La$_2$Pt$_4$GeSi$_3$ (space group P$\bar{4}$m2), neutral La antisite on the Pt site (La$_{\mathrm{Pt}}$) (site 1 of 3), 30-atom supercell, elemental reference states by mBEEF (remark: doubtful: it includes the strain energy of another functional's geometry) -> E$_{form}$ 2.3 eV
PtSeTe (space group P3m1), neutral Pt self-interstitial (Pt$_{\mathrm{i}}$), 45-atom supercell, elemental reference states by mBEEF (remark: doubtful: it includes the strain energy of another functional's geometry) -> E$_{form}$ 1.0 eV
Mg$_2$Zn$_4$S$_5$Se (space group Cm), neutral Zn antisite on the Mg site (Zn$_{\mathrm{Mg}}$) (site 2 of 2), 36-atom supercell, elemental reference states by DFT-LDA (remark: doubtful: it includes the strain energy of another functional's geometry) -> E$_{form}$ 1.5 eV
Ca$_2$MgCu$_2$ (space group P$\bar{3}$m1), neutral H at an interstitial site (H$_{\mathrm{i}}$), 30-atom supercell, elemental reference states by PET-OMat-S (machine-learned potential) -> E$_{form}$ -0.5 eV
indium sulphide (space group Fddd), neutral In-site vacancy (V$_{\mathrm{In}}$) (site 1 of 2), 40-atom host supercell, S-rich regime by r2SCAN meta-GGA -> E$_{form}$ 3.6 eV
kingstonite (Rh$_3$S$_4$) (space group C2/m), neutral S-site vacancy (V$_{\mathrm{S}}$) (site 1 of 4), 42-atom host supercell, S-rich regime by r2SCAN meta-GGA -> E$_{form}$ 2.7 eV
Sc$_3$O (space group P6$_3$/mcm), neutral C at an interstitial site (C$_{\mathrm{i}}$), 24-atom host supercell, Sc-rich regime by OFR2 (remark: doubtful: it includes the strain energy of another functional's geometry) -> E$_{form}$ -1.5 eV
Sr$_4$Zn$_3$Ga (space group Pmm2), neutral Sr-site vacancy (V$_{\mathrm{Sr}}$) (next to 4 Ga and 3 Zn), 32-atom supercell, elemental reference states by MACE-MPA-0 (machine-learned potential) (remark: doubtful: it relaxed to a cell whose proportions differ from the given one's by over 8%) -> E$_{form}$ 1.7 eV